Computed values

VPt3 (Pm-3m) | optB86b-vdW+SOC | net magnetic moment μ 0.3 μ_B/atom; vs measured: saturation moment per atom 0.0253 μB (Cu3Au type, atomically ordered)
Mg2Pt3As (R-3m) | SevenNet-0 (machine-learned potential) | formation energy per atom -0.6 eV/atom
zinc germanium nitride (P6_3/mmc) | GGA-PBEsol (remark: doubtful) | density of states N(E) averaged over approximately EF ± 0.2 eV 0.253 states/eV per atom
TiPd3Au2 (Cmmm) | GGA-PBEsol (remark: without LO-TO splitting) | highest phonon wavenumber at q = 0 (without LO–TO splitting) 228 cm-1
CsSr2F5 (I4/mmm) | r²SCAN | formation energy per atom -3.7 eV/atom
VAu (P4/nmm), in the TiAu lattice | PET-OMat-S (machine-learned potential) | lowest zone-center optical phonon frequency (negative if imaginary) 55.02 cm-1
RuAgO3 (Pmmm) | r²SCAN+rVV10 | formation energy per atom -0.8 eV/atom
ordered Sn0.25Ge0.375Si0.375 (R3m) | LDA | lowest zone-center optical phonon frequency (negative if imaginary) 45.19 cm-1
NbAu5 (Cmmm) | GGA-PBEsol (remark: without LO-TO splitting) | highest phonon wavenumber at q = 0 (without LO–TO splitting) 170 cm-1
TiZn2Sb (P4/mmm) | GGA-PBEsol | mean atomic volume 17 Å3/atom
Co4PtNi (P6/mmm), at 9 GPa | PET-OMat-S (machine-learned potential) | mean atomic volume 11 Å3/atom
Ca3Cd2Se4Te (Cm) | SevenNet-l3i5 (machine-learned potential) | elastic-constant Debye temperature TD 211.9 K